Computed values

| Crystal | Space group | System | Theory | Result |
|---|---|---|---|---|
| Pt3Co2Ru2Ge2Si2 | P3m1, trigonal | - | MS2 | density of states within about 0.4 eV of the Fermi level 0.490 states/eV per atom; spin polarisation near the Fermi level -2.59 %; largest spin moment on one atom 1.757 μB |
| SnGe3 | P63mc, hexagonal | - | DFT (LDA) | density of states within about 0.4 eV of the Fermi level 0.113 states/eV per atom |
| NbWS4 | P-6m2 | P substituting for S (next to 3 Nb), 1 in 16 | DFT (LDA) | density of states within about 0.4 eV of the Fermi level 0.392 states/eV per atom |
| SnGe2 | P-3m1, trigonal | neutral Vac_Sn, 24-atom host supercell | DFT (LDA) | density of states within about 0.4 eV of the Fermi level 0.265 states/eV per atom |